Simulation summary

PBEsol+D3 predicts that Ga8Se5S3 in P3m1, trigonal has a calculated minimum vertical band gap of 1.057 eV.